First-principles data

CoPd2Se6 (C2/m); r2SCAN+rVV10; layer thickness between outermost nuclei: 2.81 Å; layer spacing in the crystal: 5.41 Å; shortest contact between layers: 3.11 Å
rhombohedral Ba2LaSbO6(11-20) slab (R-3), outermost layer a half-occupied layer of O, subsurface O; r²SCAN; filled surface states above valence top: 0.35 eV; empty surface states below conduction bottom: 1.25 eV; tensile surface stress averaged over directions: 0.4 N/m
orthorhombic Mg5Se4S (Immm), terbium atom occupying a magnesium lattice site, site 4i at 0 0 0.41; HSE (remark: 4f levels left out); transition level above valence band (+1/0): 2.68 eV; transition level below conduction band (+1/0): 0.01 eV
monoclinic CaP4O11(10-1) slab (P2_1/c), outermost layer a half-occupied layer of O, subsurface a half-occupied layer of O and PO, from the bulk band edges; r²SCAN; electron affinity: 2.67 eV